[r2SCAN+rVV10] NaGdTe2 [R-3m]: net magnetization = 0.00 Bohr magnetons per atom
[r2SCAN] Li4Ca3F10 [I4/mmm]: net magnetization = 0.00 Bohr magnetons per atom
[r2SCAN+U] TlFeO2 [Ima2]: net magnetization = 0.00 Bohr magnetons per atom
[r2SCAN] LuMnCo [Imma]: net magnetization = 1.31 Bohr magnetons per atom